## cubic Li₂CdSn (space group Fm3̄m, cubic), r2SCAN lattice parameters and atomic positions
r2SCAN + Boltzmann transport with a constant relaxation time results
remark: this method missed its lab check on Hall coefficients for a constant mean free path; the lattice has imaginary phonons at 295 K in one or more functionals; the mean Hall coefficient's sign depends on the scattering that is assumed
ordinary low-field Hall coefficient RH at 295 K (negative for electrons): -0.716 ×10⁻¹⁰ m³/C

## orthorhombic Li₂Rh₃B₂ (space group Pbam, orthorhombic), geometry optimized at the r²SCAN level, axis convention c < a < b
LAK + Boltzmann transport with a constant mean free path results
remark: the same calculation in r2SCAN missed its lab check; the mean Hall coefficient's sign depends on the scattering that is assumed
ordinary Hall coefficient for B ∥ a and ωcτ ≪ 1 at 295 K (RH < 0 for electrons): 6.13 ×10⁻¹⁰ m³/C
ordinary RH (B ∥ b, B → 0, 295 K): 5.05 ×10⁻¹⁰ m³/C
ordinary Hall coefficient R0 in the low-field limit (T = 295 K, H ∥ c, negative for electrons): -8.51 ×10⁻¹⁰ m³/C
directionally averaged low-field Hall coefficient R0 at T = 295 K: 0.892 ×10⁻¹⁰ m³/C

## filled skutterudite SrRu₄Sb₁₂, r2SCAN lattice parameters and atomic positions
LAK + Boltzmann transport with a constant mean free path results
remark: the same calculation in r2SCAN missed its lab check; may not be converged
ordinary low-field Hall coefficient RH at 295 K (negative for electrons): 10.3 ×10⁻¹⁰ m³/C

## MgCu2-type BaPt₂, r2SCAN lattice parameters and atomic positions
LAK + Boltzmann transport with a constant mean free path results
remark: the same calculation in r2SCAN missed its lab check; the mean Hall coefficient's sign depends on the scattering that is assumed
ordinary low-field Hall coefficient RH at 295 K (negative for electrons): -4.28 ×10⁻¹⁰ m³/C

## CsCl-type HfOs, r2SCAN lattice parameters and atomic positions
PBEsol + Boltzmann transport with a constant relaxation time results
remark: the same calculation in r2SCAN missed its lab check on Hall coefficients for a constant mean free path
ordinary low-field Hall coefficient RH at 295 K (negative for electrons): 5.95 ×10⁻¹⁰ m³/C

## Mo3Ni2N (space group P4132), r2SCAN structure
PBEsol + Boltzmann transport with a constant relaxation time results
remark: the same calculation in r2SCAN missed its lab check on Hall coefficients for a constant mean free path; may not be converged
ordinary low-field Hall coefficient RH at 295 K (negative for electrons): 2.19 ×10⁻¹⁰ m³/C

## La5RuPb3 (space group P63/mcm), r2SCAN structure
PBEsol + Boltzmann transport with a constant relaxation time results
remark: the same calculation in r2SCAN missed its lab check on Hall coefficients for a constant mean free path; the mean Hall coefficient's sign depends on the scattering that is assumed; so anisotropic that a polycrystal's value can lie far from the mean
ordinary Hall coefficient for B ∥ a and ωcτ ≪ 1 at 295 K (RH < 0 for electrons): 2.11 ×10⁻¹⁰ m³/C
ordinary Hall coefficient R0 in the low-field limit (T = 295 K, H ∥ c, negative for electrons): 5.87 ×10⁻¹⁰ m³/C
directionally averaged low-field Hall coefficient R0 at T = 295 K: 3.36 ×10⁻¹⁰ m³/C

## tetragonal Pt₅TlAs (space group P4/mmm, tetragonal), r2SCAN lattice parameters and atomic positions
LAK + Boltzmann transport with a constant relaxation time results
remark: the same calculation in r2SCAN missed its lab check on Hall coefficients for a constant mean free path; a component's sign depends on the scattering that is assumed
ordinary Hall coefficient for B ∥ a and ωcτ ≪ 1 at 295 K (RH < 0 for electrons): 8.84 ×10⁻¹⁰ m³/C
ordinary Hall coefficient R0 in the low-field limit (T = 295 K, H ∥ c, negative for electrons): 8.60 ×10⁻¹⁰ m³/C
directionally averaged low-field Hall coefficient R0 at T = 295 K: 8.76 ×10⁻¹⁰ m³/C

## cubic Cu₃AsS₄ (space group P4̄3m, cubic), r2SCAN lattice parameters and atomic positions
LAK + Boltzmann transport with a constant mean free path results
remark: the same calculation in r2SCAN missed its lab check; the mean Hall coefficient's sign depends on the scattering that is assumed
ordinary low-field Hall coefficient RH at 295 K (negative for electrons): 13.2 ×10⁻¹⁰ m³/C

## orthorhombic palladium monogermanide, after r2SCAN structural relaxation, unit cell with b < a < c
r2SCAN with spin–orbit coupling + Boltzmann transport with a constant mean free path results
remark: the same calculation in r2SCAN missed its lab check; a component's sign depends on the scattering that is assumed
ordinary Hall coefficient for B ∥ a and ωcτ ≪ 1 at 295 K (RH < 0 for electrons): -0.409 ×10⁻¹⁰ m³/C
ordinary RH (B ∥ b, B → 0, 295 K): -3.10 ×10⁻¹⁰ m³/C
ordinary Hall coefficient R0 in the low-field limit (T = 295 K, H ∥ c, negative for electrons): -0.033 ×10⁻¹⁰ m³/C
directionally averaged low-field Hall coefficient R0 at T = 295 K: -1.18 ×10⁻¹⁰ m³/C

## orthorhombic SrPb (space group Cmcm, orthorhombic), with b the longest axis and c the shortest
PBEsol + Boltzmann transport with electron-phonon scattering results
remark: the same calculation in r2SCAN missed its lab check on Hall coefficients for a constant mean free path; so anisotropic that a polycrystal's value can lie far from the mean
ordinary Hall coefficient for B ∥ a and ωcτ ≪ 1 at 295 K (RH < 0 for electrons): -16.5 ×10⁻¹⁰ m³/C
ordinary RH (B ∥ b, B → 0, 295 K): 12.1 ×10⁻¹⁰ m³/C
ordinary Hall coefficient R0 in the low-field limit (T = 295 K, H ∥ c, negative for electrons): 1.44 ×10⁻¹⁰ m³/C
directionally averaged low-field Hall coefficient R0 at T = 295 K: -0.985 ×10⁻¹⁰ m³/C

## W2OsB2 (space group Pnnm), r2SCAN structure, axes c < a < b
PBEsol + Boltzmann transport with a constant mean free path results
remark: the same calculation in r2SCAN missed its lab check; the mean Hall coefficient's sign depends on the scattering that is assumed
ordinary Hall coefficient for B ∥ a and ωcτ ≪ 1 at 295 K (RH < 0 for electrons): 0.450 ×10⁻¹⁰ m³/C
ordinary RH (B ∥ b, B → 0, 295 K): 1.31 ×10⁻¹⁰ m³/C
ordinary Hall coefficient R0 in the low-field limit (T = 295 K, H ∥ c, negative for electrons): -0.106 ×10⁻¹⁰ m³/C
directionally averaged low-field Hall coefficient R0 at T = 295 K: 0.551 ×10⁻¹⁰ m³/C

## LaRh2P2 (space group P4/nmm), r2SCAN structure
LAK + Boltzmann transport with a constant mean free path results
remark: the same calculation in r2SCAN missed its lab check; so anisotropic that a polycrystal's value can lie far from the mean
ordinary Hall coefficient for B ∥ a and ωcτ ≪ 1 at 295 K (RH < 0 for electrons): 5.58 ×10⁻¹⁰ m³/C
ordinary Hall coefficient R0 in the low-field limit (T = 295 K, H ∥ c, negative for electrons): 3.31 ×10⁻¹⁰ m³/C
directionally averaged low-field Hall coefficient R0 at T = 295 K: 4.82 ×10⁻¹⁰ m³/C

## hexagonal WNiP (space group P6̄2m, hexagonal), r2SCAN lattice parameters and atomic positions
PBEsol + Boltzmann transport with a constant relaxation time results
remark: the same calculation in r2SCAN missed its lab check on Hall coefficients for a constant mean free path
ordinary Hall coefficient for B ∥ a and ωcτ ≪ 1 at 295 K (RH < 0 for electrons): -8.99 ×10⁻¹⁰ m³/C
ordinary Hall coefficient R0 in the low-field limit (T = 295 K, H ∥ c, negative for electrons): -9.70 ×10⁻¹⁰ m³/C
directionally averaged low-field Hall coefficient R0 at T = 295 K: -9.23 ×10⁻¹⁰ m³/C

## orthorhombic Sr₃Sn₅ (space group Cmcm, orthorhombic), after r2SCAN structural relaxation, unit cell with b < a < c
PBEsol + Boltzmann transport with a constant relaxation time results
remark: the same calculation in r2SCAN missed its lab check on Hall coefficients for a constant mean free path
ordinary Hall coefficient for B ∥ a and ωcτ ≪ 1 at 295 K (RH < 0 for electrons): 2.66 ×10⁻¹⁰ m³/C
ordinary RH (B ∥ b, B → 0, 295 K): 0.654 ×10⁻¹⁰ m³/C
ordinary Hall coefficient R0 in the low-field limit (T = 295 K, H ∥ c, negative for electrons): -1.53 ×10⁻¹⁰ m³/C
directionally averaged low-field Hall coefficient R0 at T = 295 K: 0.595 ×10⁻¹⁰ m³/C

## hexagonal zirconium thallium carbide (Zr₂TlC) (space group P6₃/mmc, hexagonal), r2SCAN lattice parameters and atomic positions
r2SCAN + Boltzmann transport with a constant mean free path results
remark: this method missed its lab check; so anisotropic that a polycrystal's value can lie far from the mean
ordinary Hall coefficient for B ∥ a and ωcτ ≪ 1 at 295 K (RH < 0 for electrons): 15.3 ×10⁻¹⁰ m³/C
ordinary Hall coefficient R0 in the low-field limit (T = 295 K, H ∥ c, negative for electrons): 5.02 ×10⁻¹⁰ m³/C
directionally averaged low-field Hall coefficient R0 at T = 295 K: 11.9 ×10⁻¹⁰ m³/C